Relaxed structures from a DFT study of MoOCl4 adsorbed on Mo(110) precovered with 10.7 O per nm²

They can include metastable forms and reference structures, such as a clean host or a free molecule. Learned potentials proposed many of the starting structures, and made any amorphous part.

A slab (Cl4Mo65O13), relaxed in rev-vdW-DF2 with the first 32 atoms held:
82
Lattice="10.9074 0 0 -3.6358 10.2836 0 0 0 25" pbc="T T F"
Mo 0 0 6
Mo 2.727 0 6
Mo 5.454 0 6
Mo 8.181 0 6
Mo -0.909 2.571 6
Mo 1.818 2.571 6
Mo 4.545 2.571 6
Mo 7.272 2.571 6
Mo -1.818 5.142 6
Mo 0.909 5.142 6
Mo 3.636 5.142 6
Mo 6.363 5.142 6
Mo -2.727 7.713 6
Mo 0 7.713 6
Mo 2.727 7.713 6
Mo 5.454 7.713 6
Mo 0.909 1.285 8.226
Mo 3.636 1.285 8.226
Mo 6.363 1.285 8.226
Mo 9.089 1.285 8.226
Mo 0 3.856 8.226
Mo 2.727 3.856 8.226
Mo 5.454 3.856 8.226
Mo 8.181 3.856 8.226
Mo -0.909 6.427 8.226
Mo 1.818 6.427 8.226
Mo 4.545 6.427 8.226
Mo 7.272 6.427 8.226
Mo -1.818 8.998 8.226
Mo 0.909 8.998 8.226
Mo 3.636 8.998 8.226
Mo 6.363 8.998 8.226
Mo 4.548 2.535 10.419
Mo 0.921 5.122 10.439
Mo 6.398 5.096 10.428
Mo -2.706 7.755 10.419
Mo -0.899 10.282 10.441
Mo 0.049 0.007 10.465
Mo 8.161 0.006 10.481
Mo 7.29 2.55 10.513
Mo 1.816 2.575 10.465
Mo 9.976 2.583 10.489
Mo 3.666 5.104 10.466
Mo -1.816 5.156 10.51
Mo 0.016 7.701 10.46
Mo 2.766 7.664 10.473
Mo 5.472 7.686 10.466
Mo 1.847 10.22 10.498
O 5.128 10.079 12.391
Mo 5.493 3.472 12.624
Mo 4.675 6.167 12.637
Mo 7.336 6.577 12.556
Mo 3.683 1.187 12.66
Mo 0.949 1.309 12.732
Mo 2.804 3.761 12.721
Mo 0.088 3.917 12.688
Mo 1.879 6.307 12.71
Mo -0.836 6.433 12.653
Mo 1.031 8.855 12.688
Mo 9.12 1.74 12.781
Mo -1.687 9.053 12.81
Mo 6.332 0.934 12.887
Mo 3.674 8.739 12.88
Mo 6.74 9.002 12.897
Mo 8.059 4.146 12.967
O 6.272 5.103 13.617
O 7.009 2.57 13.806
O 4.84 0.18 13.926
O 2.28 0.435 13.915
O 4.093 2.789 13.912
O 1.359 2.951 13.888
O 3.261 5.367 13.868
O 0.438 5.524 13.907
O 9.524 3.295 13.958
O 2.233 7.866 13.965
O 8.607 5.92 14.088
O 3.627 10.173 14.213
Cl 10.334 0.597 14.663
Cl 5.296 7.71 14.74
Mo 8.075 7.734 14.786
Cl -0.477 8.189 14.98
Cl 7.657 8.586 16.864
